Simulation summary

* gas-phase reaction Ru(C2H5)Cp(CO) + HOSiH2OSiH2OH → RuH(OSiH2OSiH2OH)(C2H5)Cp(CO), second reactant: a molecular model of a pair of neighbouring silanols; surface modeled: silica: transition-state theory with Eckart tunneling on ωB97M-V//ωB97X-D3(BJ) (remark: not checked against measurements; a proton relay through the neighboring OH wasn't searched, and can be far lower) common logarithm of the high-pressure limiting rate coefficient in cm³ molecule⁻¹ s⁻¹ at 100 °C -27.0, common logarithm of the high-pressure limiting rate coefficient in cm³ molecule⁻¹ s⁻¹ at 200 °C -24.9, common logarithm of the high-pressure limiting rate coefficient in cm³ molecule⁻¹ s⁻¹ at 300 °C -23.5, common logarithm of the high-pressure limiting rate coefficient in cm³ molecule⁻¹ s⁻¹ at 400 °C -22.5
* isolated neutral Be–Hf diatomic system, lowest electronic state found, head-on collision, vs. center-of-mass energy: scalar-relativistic PBE0 (remark: not checked against measurements) distance of closest approach at 300 eV 0.574 Å, distance of closest approach at 1000 eV 0.383 Å, distance of closest approach at 3000 eV 0.2451 Å
* 4H-SiC slab with SiO2-covered polar surfaces, C atom (bonded to 1 C at 1.48 Å and 4 Si at 1.70 to 2.06 Å; 2.4 Å from the defect's centre; 4.0 Å into the 4H-SiC from the interface at the C face (000-1) of 4H-SiC) at interstitial C (charge -2; 5.9 Å into the 4H-SiC from the interface at the C face (000-1) of 4H-SiC) in a stack: r2SCAN ΔSCF on HSE06 geometries (remark: atoms' shifts narrowly missed their lab check; one small model of the interface; includes a wider rearrangement of the stack; atoms move off their sites) C 1s core-level shift (CLS) referenced to the same atom in the defect-free cell -2.39 eV
* a Si vacancy near the interface of pseudomorphic Si0.75Ge0.25 on Si(001), 2.1 Å into the Si0.75Ge0.25 from interface 1, at a site bonded to 4 Si: HSE06 (remark: one site in one model; a nearby site is lower; a lower state of another sort isn't counted; this method missed its lab check) (0/-1) charge transition level above the VBM of Si0.75Ge0.25 0.54 eV, CTL (0/-1) depth below the Si0.75Ge0.25 CBM 0.37 eV, thermodynamic charge-state transition energy (0/-1) from the top of the silicon valence band 0.80 eV, E_C − E_t (0/-1, Si) 0.32 eV
* monoclinic ordered In0.125Al0.875N (Cm), interstitial Fe, chemically ordered alloy: r2SCAN with HSE06 band edges (remark: a lower state may be missing) zero-phonon energy for hole capture at a centre of charge 0 3.43 eV, Franck-Condon shift d_FC for capture of a hole by a center of charge 0 0.66 eV, photoluminescence linewidth at 300 K for recombination of a valence-band hole with the defect in charge state 0 0.56 eV
* amorphous In-Ga-Zn oxide (In:Ga:Zn = 1:1:4), In atom (bonded to 6 O; to 5 O without the defect; 2.63 Å from the defect) at an O vacancy holding two H (charge +2; as one H on metal and a hydroxyl; the missing O was bonded to 2 Ga and 1 Zn; nearest metals Ga at 1.8 Å, Zn at 1.9 Å, Ga at 2.0 Å, Ga at 3.2 Å and Ga at 3.4 Å): LAK on r2SCAN geometries (remark: such values missed their lab check, which had only other elements; a learned potential made the glass; the sign means little, as η is near 1) C_Q (e²qQ/h) of ¹¹⁵In -160 MHz
* amorphous In-Zn-O with In:Zn = 5:1, In atom (bonded to 6 O; 3.18 Å from the defect) at interstitial H (charge -1; as a hydroxyl; nearest metals Zn at 2.1 Å, In at 2.5 Å, In at 2.5 Å, In at 2.6 Å and In at 3.2 Å): r2SCAN (remark: not checked against measurements; a learned potential made the glass; it may ionize in a larger cell; metals trap two of the electrons, and in HSE06 such forms are almost never as stable as charge +1; without the cell's charged background, about 0.2 eV higher per unit of positive charge; with the core hole its sign may differ) initial-state In 1s core-level binding energy shift relative to the In average in the defect-free film -0.04 eV, initial-state ΔBE(In 1s) vs. the same atom without the defect 0.13 eV
* the gas-phase dissociative electron attachment e⁻ + IrCp(CO)(NMe3) → Ir(CO)(NMe3) + Cp⁻: r2SCAN-D4//ωB97X-D3(BJ) (remark: not checked against measurements) thermochemical threshold at 0 K 1.19 eV
* dimer-reconstructed Si(100)-(2×1) surface with each dimer atom capped by one Cl, etch step (*Ge)2(*GeCl)SiCl + Cl(g) → (*Ge)2SiCl2 + *GeCl• (Cl• breaking the Si-Ge dimer bond, from the Si side; Ge in place of three of the site's Si neighbours), lateral cell area of 1.18 nm²: HSE06-D3(BJ)//r2SCAN+rVV10 (remark: this method missed its lab check on barriers; its electronic state is in doubt; other bonds change too; semilocal DFT tends to lower or remove radicals' barriers; the etchant has already bound at the start; the saddle may be that of another motion; without the halogen atom's spin-orbit coupling) apparent activation barrier relative to the separated reactants -0.73 eV
* L21 Ni2HfAl: TASK (remark: not checked against measurements) combined area of the spin-up and spin-down Fermi surfaces 32.5 Å⁻², average Fermi velocity 4.74 ×10⁵ m/s, Fermi-level DOS per atom 0.616 states/(eV atom)
* an As dangling bond (backed by one As, one Ga and one In) near the interface of Al2O3 on As-terminated In0.5Ga0.5As(001), 1.4 Å into the In0.5Ga0.5As from interface 2, the lower As-terminated (001) face of In0.5Ga0.5As against Al2O3, total charge 0, reaction: among the atoms of As• + H2O, a step that breaks O-H and forms As-H: r2SCAN+rVV10 (remark: one path at one site in one model; a more direct path may be much lower; not checked against measurements) TS energy referenced to the separated reactants, neutral dangling bond and gas-phase H2O -0.94 eV
* amorphous In-Ga-O with In:Ga = 1:1, In atom (neighbours O at 2.03, 2.07 and 2.08 Å; nearest metal Ga at 2.93 Å; 1.49 Å from the defect) with the most spin in its sphere at an O vacancy (charge +1; the missing O was bonded to 1 In and 2 Ga; nearest metals In at 1.5 Å, Ga at 1.8 Å, Ga at 3.5 Å, Ga at 3.5 Å and In at 3.5 Å): r2SCAN (remark: a learned potential made the glass; this form is never the stable one in HSE06) s-orbital spin population in the atom's PAW sphere 0.076 electrons, p spin population ρ_p inside the atom's PAW sphere 0.089 electrons, d contribution to the atomic spin moment inside the PAW sphere 0.011 electrons
* [Ce(HO2)(H2O)6]²⁺(aq), distorted square antiprismatic, doublet, ligand bound by 1 O and 1 OH, protonated at coordinated O; ligand, in any protonation state: peroxide: B3LYP-D4/C-PCM with no outer waters largest harmonic wavenumber 3839 cm^-1
* the reaction Al(N(CH3)2)3* + RhF6* → Al(N(CH3)2)3F* + RhF5* on Al/Rh-terminated RhAl(110): r2SCAN+rVV10//rev-vdW-DF2 (remark: this method puts whole depositions too far uphill) ΔE_rxn (species adsorbed separately) -4.07 eV
* Ru(0001) (clean surface), Cl atom (in ClIn; bonded to In) of reacted InCl3 (split into ClIn (on Ru) and 2 × Cl (on Ru)), surface coverage 0.99 nm⁻²: PBEsol ΔSCF on r2SCAN+rVV10 geometries (remark: its lab check passed, but had no case like this; other products may be lower; a charge-transfer final state, so the main line may lie higher) chlorine 2p3/2 electron binding energy below the Fermi level after calibration against a single experimental peak 198.06 eV
* clean (100)-oriented TiN surface, reaction SiMe2Cl2 → SiMe2Cl* + Cl* (SiMe2Cl2 = dichlorodimethylsilane), lateral cell area: 1.16 nm²: RPBE//r2SCAN+rVV10 (remark: r2SCAN+rVV10 missed its lab check on barriers; a lower path may exist) E_a from the adsorbed state 0.14 eV, ΔE_TS (vs. separated reactants) 0.44 eV